Computed values

orthorhombic Cs1 I3 (001) surface [Pnma, orthorhombic], 15.7 Å thick / MACE-MPA-0 (machine-learned potential) / surface energy 0.07 J/m2
rhombohedral Ca1 Cd1 F4 [R-3m, rhombohedral] / DFT-PBE / lattice constant a 3.887 Å / lattice constant c 19.12 Å
wurtzite SiGe (11-20) surface [P63mc, hexagonal], hydrogen-terminated film, 7.8 Å thick / DFT-PBEsol / surface energy relative to the bulk and H2 molecules 0.269 J/m²
zinc-blende GaSb, neutral vacant Ga site (Va_Ga), 32-atom supercell / DFT-r2SCAN (remark: doubtful: the moment doesn't fit the electron count, so bands are partly filled on this k-mesh) / net spin moment of the cell 0.678 μB / largest spin moment on one atom 0.024 μB
B27 TiSi (100) surface, 16.3 Å thick / DFT (LDA) (remark: doubtful: it includes the strain energy of another functional's geometry) / surface energy 2.64 J/m2
rhombohedral In1 S1 [R3m, rhombohedral], 2D form, 4-layer slab / DFT (LDA) / cleavage energy 0.26 J/m2
orthorhombic Mg1 O3 Zn2 (110) surface [Cmc21, orthorhombic], 9.7 Å thick / DFT-HSE06 / ionization energy 6.87 eV
rhombohedral Al5 P3 Sb2 [R3m, rhombohedral], neutral antisite Al on the Sb sublattice (Al_Sb) (site 2 of 2), 40-atom supercell / DFT (LDA) (remark: doubtful) / net spin moment of the cell 0.000 μB